## VWSi4 [Cmmm]
GGA-PBEsol results
DOS within ~0.2 eV of EF: 0.328 states/eV per atom
GH: 168.4 GPa
E_VRH: 396.4 GPa
Poisson's ratio (Voigt–Reuss–Hill average): 0.177
longitudinal wave speed cL in a polycrystal: 7.638 km/s
transverse sound velocity vt of the polycrystalline aggregate: 4.784 km/s

## Au3Bi [Pmmn], (100) surface plane, t_film = 4.6 Å
MS2 results
remark: doubtful
DOS within ~0.2 eV of EF: 0.318 states/eV per atom

## theta-tantalum nitride, (11-20) surface plane, t_film = 4.4 Å
GGA-PBEsol results
DOS within ~0.2 eV of EF: 1.012 states/eV per atom

## iridium oxide [P42/mnm], (100) surface plane, t_film = 6.7 Å
GGA-PBE results
DOS within ~0.2 eV of EF: 0.784 states/eV per atom

## 4H-Cu [P63/mmc], (10-10) surface, 8.9 Å film
DFT-LDA results
remark: doubtful: the k-mesh, or the interpolation on it, may be too coarse
DOS within ~0.2 eV of EF: 0.346 states/eV per atom

## face-centered cubic tin
r²SCAN results
DOS within ~0.2 eV of EF: 0.506 states/eV per atom
average vF: 15.75 10⁵ m/s

## Fe2AlB2 MAB phase, (100) surface plane, t_film = 5.8 Å
DFT-LDA results
DOS within ~0.2 eV of EF: 0.824 states/eV per atom
spin polarisation in the vicinity of the Fermi level: -32.37 %
max. atomic spin moment ms: 1.675 μ_B

## SrAl4 [I4/mmm]
GGA-PBEsol results
DOS within ~0.2 eV of EF: 0.256 states/eV per atom